Formula	Case	Theory	Remark	Net Mo growth per cycle (300 °C) [atoms/nm²]	Net Mo growth per cycle (400 °C) [atoms/nm²]
thermal ALD of Mo on Mo(110) using MoOCl4 and B2H6	doses: 10 Pa for 2 s then 100 Pa for 10 s, with 5 s purges	a mean-field microkinetic model on rev-vdW-DF2 (worse than guessing on published processes)	this model missed its lab check; saturation is unsure, as dense layers rebuild the surface; no growth of Mo, with solid B favoured; that may be false, as this functional puts deposition too far uphill	0.00	0.00